Computed values

Calculations on the reaction HCOOH* → HCOO* + H* on Ru(0001) precovered with 1.3 dmbd per nm² (1.59 nm² cell, dmbd: 2,3-dimethylbutadiene) with r2SCAN+rVV10//rev-vdW-DF2 (remark: the same calculation in rev-vdW-DF2 missed its lab check on clean surfaces' barriers; any barrier to entering the layer is left out) yield an energy of the transition state relative to the gas-phase reactant of -0.76 eV.